- diamond(111), with one H on each top C atom, Hf atom (in Cl3Hf; bonded to 3 Cl, and to C of the surface) of the adsorbed product of the step C-H* + HfCl4 → C-HfCl3* + HCl, coverage 1.14 per nm²: PBEsol ΔSCF on r²SCAN+rVV10 geometries (remark: not checked against measurements; the product may have lower forms; less sure, as electrons probably drifted into a level that the hole pulls down; less sure for a transition metal in a compound) Hf 4f7/2 core-level shift with respect to Hf bound to 4 Cl atoms in gaseous HfCl4 -2.67 eV
- hydroxylated monoclinic HfO2(-111), with 2.3 terminal OH and 2.3 bridging OH per nm², Hf atom (in C16H41HfN4; bonded to 4 N, and to O of the surface) of reacted Hf(NEt2)4 (turned into C16H41HfN4 (with H from the slab, on O)), coverage 0.57 per nm²: HSE06 ΔSCF on r²SCAN+rVV10 geometries (remark: not checked against measurements; other products may be lower; less sure for a transition metal in a compound) core-level Hf 4f7/2 binding-energy shift (relative to Hf bonded to 4 N in gaseous Hf(NEt2)4) 0.03 eV
- amorphous SiO2 with 2.1 OSiMe3 and 2.1 OH per nm², Hf atom (bonded to 4 Br, and to 2 O of the surface) of intact adsorbed HfBr4, coverage 0.69 per nm²: r²SCAN ΔSCF on r²SCAN+rVV10 geometries (remark: not checked against measurements; one small patch, and a learned potential made the glass; the surface is metastable, as it has a lower form; less sure for a transition metal in a compound) Hf 4f7/2 core-level shift with respect to Hf bound to 4 Br atoms in gaseous HfBr4 -1.89 eV, Hf 4f7/2 CLS in the initial-state approximation, relative to Hf bonded to 4 Br in an isolated HfBr4 molecule -1.10 eV, screening contribution to the Hf 4f7/2 binding energy shift with respect to Hf bound to 4 Br atoms in gaseous HfBr4 -0.79 eV
- a-Ta2O5 with OH coverage of 4.7 nm⁻², Hf atom (in C6H17HfN2O; bonded to 2 N and O, and to 2 O of the surface) of the adsorbed product of the step O-Hf(NEtMe)3* + H2O → O-Hf(NEtMe)2(OH)* + HNEtMe (earlier: Hf(NEtMe)4 binds at O-H and loses NEtMe as HNEtMe), coverage 0.79 × 10¹⁴ cm⁻²: HSE06 ΔSCF on r²SCAN+rVV10 geometries (remark: not checked against measurements; one small patch, and a learned potential made the glass; the surface is metastable, as it has a lower form; the product may have lower forms; less sure for a transition metal in a compound) Hf 4f7/2 core-level shift (CLS) referenced to Hf coordinated by 4 N in the free Hf(NEtMe)4 molecule 0.33 eV
- Ru(0001), with a quarter layer of O in hcp hollows (2×2), Hf atom (bonded to 4 O, and to O of the surface) of intact adsorbed Hf(OtBu)4, coverage 0.57 per nm²: PBEsol ΔSCF on r²SCAN+rVV10 geometries (remark: not checked against measurements; a bond of the surface opens; less sure for a transition metal in a compound) core-level Hf 4f7/2 binding-energy shift (relative to Hf bonded to 4 O in gaseous Hf(OtBu)4, after adding the adsorbate-free surface's work function) 0.02 eV
- a-Si2N2O whose surface holds 1.7 NH2, 3.4 OH and 3.4 NH per nm², Hf atom (bonded to 4 Br, and to 2 N of the surface) of intact adsorbed HfBr4, coverage 0.85 × 10¹⁴ cm⁻²: PBEsol ΔSCF on r²SCAN+rVV10 geometries (remark: not checked against measurements; one small patch, and a learned potential made the glass; the surface is metastable, as it has a lower form; less sure for a transition metal in a compound) Hf 4f7/2 core-level shift with respect to Hf bound to 4 Br atoms in gaseous HfBr4 -1.82 eV
- bare β-Ga2O3(010), Hf atom (bonded to 4 N, and to 2 O of the surface) of intact adsorbed Hf(NMe2)4, coverage 0.73 per nm²: r²SCAN ΔSCF on r²SCAN+rVV10 geometries (remark: not checked against measurements; the surface is metastable, as it has a lower form; partly dissociated, with a bond stretched by over 18%; a bond of the surface opens; less sure for a transition metal in a compound) Hf 4f7/2 CLS (reference: Hf bonded to 4 N in gas-phase TDMAHf) 2.11 eV, initial-state core-level binding-energy shift of Hf 4f7/2 relative to Hf bonded to 4 N in TDMAH gas 3.11 eV, Hf 4f7/2 final-state shift ΔEfs, referenced to Hf bonded to 4 N in the free Hf(NMe2)4 molecule -1.00 eV
- half-monolayer (2×1) phase of O in triply coordinated sites on Mo(110), Hf atom (in C9H24HfN3; bonded to 3 N, and to 2 O of the surface) of reacted Hf(NEtMe)4 (split into C9H24HfN3 (on Mo and O) and C3H8N (on Mo)), coverage 0.55 × 10¹⁴ cm⁻²: r²SCAN ΔSCF on r²SCAN+rVV10 geometries (remark: not checked against measurements; other products may be lower; less sure for a transition metal in a compound) core-level Hf 4f7/2 binding-energy shift (relative to Hf bonded to 4 N in gaseous Hf(NEtMe)4, after adding the adsorbate-free surface's work function) 0.57 eV, initial-state part of the Hf 4f7/2 shift (relative to Hf bonded to 4 N in gaseous Hf(NEtMe)4, after adding the adsorbate-free surface's work function) 2.35 eV, final-state (screening) part of the Hf 4f7/2 shift (relative to Hf bonded to 4 N in gaseous Hf(NEtMe)4, after adding the adsorbate-free surface's work function) -1.78 eV
- AlN(0001) slab with a mixed top termination of 75% Al–OH and 25% Al–H2O, Hf atom (in C8H26HfN4; bonded to 4 N, and to O of the surface) of reacted Hf(NMe2)4 (turned into C8H26HfN4 (with H2 from the slab, on O)), coverage 1.00 × 10¹⁴ cm⁻²: HSE06 ΔSCF on r²SCAN+rVV10 geometries (remark: not checked against measurements; the slab has an unscreened polarization field; the surface is metastable, as it has a lower form; other products may be lower; less sure for a transition metal in a compound) Hf 4f7/2 CLS (reference: Hf bonded to 4 N in gas-phase TDMAHf) 1.89 eV
- hydroxylated (001) surface of anatase TiO2 with 4.7 terminal OH groups per nm², Hf atom (bonded to 4 Br, and to 4 O of the surface) of intact adsorbed HfBr4, coverage 0.78 × 10¹⁴ cm⁻²: r²SCAN ΔSCF on r²SCAN+rVV10 geometries (remark: not checked against measurements; the real surface's full reconstruction is left out; less sure for a transition metal in a compound) Hf 4f7/2 core-level shift with respect to Hf bound to 4 Br atoms in gaseous HfBr4 -1.49 eV, Hf 4f7/2 CLS in the initial-state approximation, relative to Hf bonded to 4 Br in an isolated HfBr4 molecule -0.22 eV, screening contribution to the Hf 4f7/2 binding energy shift with respect to Hf bound to 4 Br atoms in gaseous HfBr4 -1.27 eV